Calculated properties

W5Ta (C2/m) was studied in DFT-r2SCAN, where its resistivity times mean free path along worst axis equals 12.0 ×10⁻¹⁶ Ω m².
Within DFT-r2SCAN, Pd3Au2Zn2 (C2/m) is found to have a resistivity times mean free path along worst axis of 11.8 ×10⁻¹⁶ Ω m².
Within DFT-r2SCAN, PtRhFe2 (Cmmm) is found to have a resistivity times mean free path along worst axis of 19.0 ×10⁻¹⁶ Ω m².
In4Y3 (Immm) was studied in DFT-r2SCAN, where its resistivity times mean free path along worst axis equals 34.1 ×10⁻¹⁶ Ω m² and its spin polarisation of current equals 25 %.
Y6Cu2N (P21/c) was studied in DFT-r2SCAN, where its resistivity times mean free path along worst axis equals 48.4 ×10⁻¹⁶ Ω m².
Within DFT-r2SCAN, In4Pt3PdBa2 (P-4m2) is found to have a resistivity times mean free path along worst axis of 43.0 ×10⁻¹⁶ Ω m².
AlMnTa (Imma) was studied in DFT-r2SCAN, where its resistivity times mean free path along worst axis equals 49.9 ×10⁻¹⁶ Ω m².
Hf5Si4 (P6_3/mcm) was studied in DFT-r2SCAN, where its resistivity times mean free path along worst axis equals 31.7 ×10⁻¹⁶ Ω m².
Within DFT-r2SCAN, CoFe3Ti4 (Pmmm) is found to have a resistivity times mean free path along worst axis of 14.9 ×10⁻¹⁶ Ω m² and a spin polarisation of current of 37 %.
Al5PtCa (P4/mmm) was studied in DFT-r2SCAN, where its resistivity times mean free path along worst axis equals 27.7 ×10⁻¹⁶ Ω m².
La2SrSi2 (P4/mbm) was studied in DFT-r2SCAN, where its resistivity times mean free path along worst axis equals 48.7 ×10⁻¹⁶ Ω m².
Within DFT-r2SCAN, Zn2NiCo (Cmmm) is found to have a resistivity times mean free path along worst axis of 16.6 ×10⁻¹⁶ Ω m² and a spin polarisation of current of 62 %.
Within DFT-r2SCAN, Ga3Pt4TiY2 (P-4m2) is found to have a resistivity times mean free path along worst axis of 56.8 ×10⁻¹⁶ Ω m² and a spin polarisation of current of 2 %.
InMnNi2 (I4/mmm) was studied in DFT-r2SCAN, where its resistivity times mean free path along worst axis equals 12.4 ×10⁻¹⁶ Ω m² and its spin polarisation of current equals 63 %.
FePd2Te2 (Ibam) was studied in DFT-r2SCAN, where its resistivity times mean free path along worst axis equals 158 ×10⁻¹⁶ Ω m² and its spin polarisation of current equals 47 %.
RuScY (I4mm) was studied in DFT-r2SCAN, where its resistivity times mean free path along worst axis equals 43.5 ×10⁻¹⁶ Ω m².
Within DFT-r2SCAN, SrNi4As2 (R-3m) is found to have a resistivity times mean free path along worst axis of 96.7 ×10⁻¹⁶ Ω m².
La2Ni3PdGe4 (P-4m2) was studied in DFT-r2SCAN, where its resistivity times mean free path along worst axis equals 25.8 ×10⁻¹⁶ Ω m².
GaLa4TeS2 (P2/m) was studied in r2SCAN+rVV10, where its resistivity times mean free path along worst axis equals 37.7 ×10⁻¹⁶ Ω m².
Within DFT-r2SCAN, Ni7Y3Si2 (R-3m) is found to have a resistivity times mean free path along worst axis of 18.1 ×10⁻¹⁶ Ω m².
Ba2SrPt7B2 (R-3m) was studied in DFT-r2SCAN, where its resistivity times mean free path along worst axis equals 52.3 ×10⁻¹⁶ Ω m².
Within DFT-r2SCAN, In2ZnCoLa6 (R-3) is found to have a resistivity times mean free path along worst axis of 41.7 ×10⁻¹⁶ Ω m².
CaMgPd2 (P4/mmm) was studied in DFT-r2SCAN, where its resistivity times mean free path along worst axis equals 15.4 ×10⁻¹⁶ Ω m².
Within DFT-r2SCAN, AlVB4 (P6/mmm) is found to have a resistivity times mean free path along worst axis of 26.8 ×10⁻¹⁶ Ω m².